With DD-RSH-CAM, we obtain for a Sn-on-Cd substitution in hexagonal cadmium selenide a nearest-neighbour Sn–Se distance, charge state +2 of 2.54 Å, an off-center displacement of Sn (charge state +2) of 0.01 Å, a nearest-neighbour Sn–Se distance, charge state +1 of 2.68 Å and an off-center displacement of Sn (charge state +1) of 0.02 Å.
With r2SCAN+rVV10, we obtain for a Sn-on-Mo substitution in 2H-molybdenum diselenide a nearest-neighbour Sn–Se distance, charge state -2 of 2.62 Å and an off-center displacement of Sn (charge state -2) of 0.07 Å.